DFT results

When a Sn atom (in C6H18N3Sn; bonded to 3 N, and to Ru of the surface) of reacted Sn(NMe2)4 (split into C6H18N3Sn (on Ru) and C2H7N (with H from the slab, with no bond to the surface)) on Ru(0001), with a full layer of H in fcc hollows (coverage 0.99 per nm²) is calculated with r2SCAN ΔSCF on r2SCAN+rVV10 geometries (remark: its lab check passed, but had no case like this; its calibration, in a metal, may not carry over; other products may be lower), the Sn 3d5/2 XPS peak position on a Fermi-referenced binding-energy scale calibrated with one measured line is 485.25 eV.

When a Sn atom (in C6H20HfN3O3Sn; bonded to O and 3 N) of the adsorbed product of the step Hf-O-H* + Sn(NMe2)4 → Hf-O-Sn(NMe2)3* + HNMe2 (earlier: HfCl4 binds at O-H and loses Cl as HCl, then H2O replaces the grafted group's Cl with OH, releasing HCl (three times)) on α-cristobalite SiO₂(101) with 4.9 Q³ silanols/nm² (adsorbed at a surface density of 0.61 × 10¹⁴ per cm²) is calculated with PBEsol ΔSCF on r2SCAN+rVV10 geometries (remark: its lab check passed, but had no case like this; its calibration, in a metal, may not carry over; the product may have lower forms), the BE(Sn 3d5/2) relative to E_vac of the surface prior to adsorption (single-line experimental calibration) is 492.18 eV.